Formula; Space group; Method; Result
CrRh6Zn5; Cmmm; r²SCAN; "Cr–Rh nearest-neighbor distance 2.57 Å; Rh–Zn nearest-neighbor distance 2.58 Å"
LaCo2Sb2; P4/nmm, tetragonal; r²SCAN; "Co–Sb nearest-neighbor distance 2.52 Å; La–Co nearest-neighbor distance 3.28 Å"
PbBi2Ta2O9; Cmcm; r²SCAN; "Ta–O nearest-neighbor distance 1.87 Å; Bi–O nearest-neighbor distance 2.21 Å; Pb–O nearest-neighbor distance 2.53 Å"
LiTl3Mn2Cl9; P-3m1, trigonal; r2SCAN+U; "Mn–Cl nearest-neighbor distance 2.41 Å; Li–Cl nearest-neighbor distance 2.53 Å; Tl–Cl nearest-neighbor distance 3.40 Å"
InGa9Sn2; P4/mmm, tetragonal; r²SCAN; "nearest-neighbour Ga–Ga distance 2.80 Å; In–Ga nearest-neighbor distance 2.80 Å; Ga–Sn nearest-neighbor distance 3.00 Å"
CeRhSn; P-62m, hexagonal; r²SCAN; "Rh–Sn nearest-neighbor distance 2.77 Å; Ce–Rh nearest-neighbor distance 3.04 Å"
Tl2AgBiCl6; P21/c, monoclinic; r2SCAN+rVV10; "Ag–Cl nearest-neighbor distance 2.69 Å; Bi–Cl nearest-neighbor distance 2.71 Å; Tl–Cl nearest-neighbor distance 3.18 Å"
CsSr2PaO5; Immm, orthorhombic; r²SCAN; "Pa–O nearest-neighbor distance 2.17 Å; Sr–O nearest-neighbor distance 2.43 Å; Cs–O nearest-neighbor distance 3.25 Å"